Computed values

SbAs3Se6 (Pmc21) was studied in HSE06+D3, where its volume per atom equals 25.5 Å3/atom.

Within PBEsol, Cu on the Ir site (Cu(Ir)) in IrB (Cmcm) (1 out of 16) is found to have an electronic density of states near the Fermi level (within about 0.4 eV) of 0.198 states/eV per atom.

Bi on the Cu site (Bi(Cu)) in chalcopyrite-type CuPN2 (1 out of 8) was studied in PBEsol, where its total magnetic moment per cell equals 0.076 μ_B and its highest spin magnetic moment among all atomic sites equals 0.017 μ_B.

AuPt3NiSc (R3m) was studied in LDA, where its electronic density of states near the Fermi level (within about 0.4 eV) equals 0.730 states/eV per atom.

the Ga3NP2(100) surface (I-4m2) (7.3 Å thick film) was studied in SCAN, where its electron affinity equals 4.51 eV.

Within HSE06, Mg substituting for Ti (12-fold site) in Ti6CuGa2 (P-62m) (1 in 18) is found to have an electronic density of states near the Fermi level (within about 0.4 eV) of 0.690 states/eV per atom.

Within HISS+SOC, a (100)-cut slab of CuNiLaSi2 (thickness: approx. 8 Å, indexing: ordered cell) is found to have an E_vac − E_F of 3.96 eV.

Within HSE06, Ag on the Cu site (Ag(Cu)) (site 1 of 2) in ZnCu6Ni (P4/mmm) (1 out of 24) is found to have a substitutional energy of 0.43 eV.

Within MS1, Ge substituting for Al (site 2 of 3) in InAl5As6 (P-4m2) (20% Ge) (remark: doubtful) is found to have a theoretical largest gap near E_F of 0.579 eV.

A (100) film of ScAuAg (about 9 Å thick, with Zn for the outermost Ag) was studied in r2SCAN, where its E_vac − E_F equals 3.57 eV.

Within HSE06, Zn substituting for Au in AuCr4GaS8 (F-43m) (1 in 4) (remark: not the ground state) is found to have an electronic density of states near the Fermi level (within about 0.4 eV) of 0.058 states/eV per atom, a total magnetic moment per cell of 47 μ_B and a highest spin magnetic moment among all atomic sites of 2.902 μ_B.

the UNa4O5(001) surface (I4/m) (6.9 Å thick film) was studied in HSE06, where its mean nearest-neighbor separation equals 2.144 Å, its extent of the slab's atomic coordinates along the surface normal equals 4.751 Å and its smallest interatomic separation equals 1.962 Å.

A neutral Ge vacancy (next to 4 Ni, 1 Pd and 4 Rh) in RhPdNi2Ge2 (P4mm) (24-atom cell) was studied in LDA, where its electronic density of states near the Fermi level (within about 0.4 eV) equals 0.767 states/eV per atom.

Si3Ge5 (Amm2) was studied in GFN1-xTB (tight binding), where its maximum phonon frequency at Γ (simulation cell) equals 342.8 cm⁻¹ and its mixing enthalpy (reference states: Si and Ge, both in space group I4/mmm) equals -50.67 meV/atom.

AgCuO2 (I4122) was studied in r2SCAN, where its calculated density equals 6.718 g/cm3, its mean nearest-neighbor separation equals 1.971 Å, its lattice parameter along the a axis equals 4.404 Å, its unit-cell edge length c equals 10.37 Å, its average distance between Ag and its 4 nearest neighbours equals 2.166 Å and its average distance between Cu and its 4 nearest neighbours equals 1.906 Å.

Within HSE06, a neutral missing Ag atom (V(Ag)) in a sheet of MoAg2Br6 (simulation box of 36 atoms) is found to have an E_vac − E_F of 6.85 eV.